Computed values

Mn at a Σ = 11 (113)[1-10] symmetric tilt GB in body-centred cubic Mo, 1 solute atom per 0.99 nm² / RPBE (remark: the same calculation in r2SCAN missed its lab check) / segregation energy from a substitutional site in bulk Mo (negative if bound) (most stable site): -0.89 eV
beta-Si3N4 in P63/m, vacancy of N next to a vacancy of Si, on the N site with 3 Si neighbours at a mean 1.73 Å, net spin 0 μB at charge -1 and 1 μB at charge -2, in a metastable form at charge -1 / HSE06 (remark: a lower electronic state was found; one charge is never the lowest (negative U); such values missed their lab check) / emission width at 0 K (electron capture at charge -1): 0.48 eV